With DFT (PBE), we obtain for WMoO5 [I4mm, No. 107] a density of states within about 0.2 eV of the Fermi level of 0.413 states/eV per atom. Calculations on Co2PtSi6 [Immm] (-2.25% biaxial strain in the (100) plane) with DFT (PBE) yield a density of states within about 0.2 eV of the Fermi level of 0.278 states/eV per atom. With DFT (PBEsol), we obtain for NiVSi [F-43m, No. 216] a density of states within about 0.2 eV of the Fermi level of 1.324 states/eV per atom, a mean Fermi velocity of 1.430 10⁵ m/s, a spin polarisation near the Fermi level of 78.10 % and a largest spin moment on one atom of 0.741 μB. Calculations on SbTaP2Cl2 [P-6m2, No. 187] with PBE+D3(BJ) yield a density of states within about 0.2 eV of the Fermi level of 0.606 states/eV per atom. Calculations on CoNiCu2 [P3m1] (-2% biaxial strain in the (0001) plane) with DFT-LDA yield a density of states within about 0.2 eV of the Fermi level of 0.905 states/eV per atom, a mean Fermi velocity of 3.225 10⁵ m/s, a spin polarisation near the Fermi level of -63.14 % and a largest spin moment on one atom of 1.665 μB. With RPBE, we obtain for Cu3Au-type Au3Pd a density of states within about 0.2 eV of the Fermi level of 0.387 states/eV per atom. Calculations on Co2RuSi6 [Immm, No. 71] with LAK yield a density of states within about 0.2 eV of the Fermi level of 0.403 states/eV per atom. With DFT (PBE), we obtain for Ti2NbTaSi4 [Pmmm, No. 47] (under an applied pressure of 2.5 GPa) a density of states within about 0.2 eV of the Fermi level of 0.535 states/eV per atom. Calculations on Re5As4 [I4/m, No. 87] with DFT (PBE) yield a density of states within about 0.2 eV of the Fermi level of 0.673 states/eV per atom. With DFT (PBEsol), we obtain for Ru3SiGe4 [P3m1, No. 156] a density of states within about 0.2 eV of the Fermi level of 0.710 states/eV per atom. With r2SCAN meta-GGA, we obtain for a sheet of VSnS4 (+1% biaxial strain in its plane) a density of states within about 0.2 eV of the Fermi level of 0.335 states/eV per atom, a spin polarisation near the Fermi level of 81.08 % and a largest spin moment on one atom of 0.995 μB. With DFT (PBEsol), we obtain for monoclinic Cr3Se4 [C2/m] a density of states within about 0.2 eV of the Fermi level of 0.344 states/eV per atom, a spin polarisation near the Fermi level of 71.67 % and a largest spin moment on one atom of 3.231 μB. In the lab, it shows an ordered moment of 4 μB (for Cr, 4.2 K, Cr I site). Calculations on a sheet of WTaTe4 (under an in-plane biaxial strain of +2%) with LDA+SOC yield a density of states within about 0.2 eV of the Fermi level of 0.640 states/eV per atom. Calculations on a sheet of SnCuO2 (+1.5% uniaxial strain in its plane, at right angles to a shortest lattice vector) with DFT (PBEsol) (remark: doubtful) yield a density of states within about 0.2 eV of the Fermi level of 0.268 states/eV per atom. With DFT (PBE), we obtain for TaWN2 [P3m1, No. 156] a density of states within about 0.2 eV of the Fermi level of 0.751 states/eV per atom and a mean Fermi velocity of 2.807 10⁵ m/s. Calculations on Zn4AgNi3 [Cmmm, No. 65] with PW91 yield a density of states within about 0.2 eV of the Fermi level of 0.382 states/eV per atom. With AM05, we obtain for Cu4CaLi [Cmmm, No. 65] (biaxially strained by +1.5% in the (100) plane) a density of states within about 0.2 eV of the Fermi level of 0.392 states/eV per atom, an energy relative to the unstrained cell of 1.787 meV/atom and a mean in-plane stress, positive in tension of 1.244 GPa. With DFT (PBE), we obtain for ZnCuO2 [P-6m2, No. 187] a density of states within about 0.2 eV of the Fermi level of 0.527 states/eV per atom, a mean Fermi velocity of 2.863 10⁵ m/s and a spin polarisation near the Fermi level of 9.33 %. With DFT (PBEsol), we obtain for YBaAs [I4/mmm, No. 139] a density of states within about 0.2 eV of the Fermi level of 1.039 states/eV per atom. Calculations on ReSnS3Se [P3m1, No. 156] (under uniaxial strain of +2.4% in the [0001] direction, other dimensions fixed) with optB86b-vdW yield a density of states within about 0.2 eV of the Fermi level of 0.507 states/eV per atom. Calculations on Al3Cu4 [C2/m, No. 12] (biaxially strained by +1% in the (001) plane) with r2SCAN meta-GGA yield a density of states within about 0.2 eV of the Fermi level of 0.241 states/eV per atom, an energy relative to the unstrained cell of 0.796 meV/atom and a mean in-plane stress, positive in tension of 0.889 GPa. Calculations on LaLi3 [Fm-3m, No. 225] with vdW-DF-cx yield a density of states within about 0.2 eV of the Fermi level of 1.188 states/eV per atom and a mean Fermi velocity of 2.091 10⁵ m/s. With DFT (PBE), we obtain for Mo2WTaN4 [P3m1, No. 156] (-1.5% [0001] uniaxial strain) a density of states within about 0.2 eV of the Fermi level of 0.347 states/eV per atom. With BLYP, we obtain for B2 RuAl [Pm-3m] a density of states within about 0.2 eV of the Fermi level of 0.845 states/eV per atom and a mean Fermi velocity of 5.251 10⁵ m/s.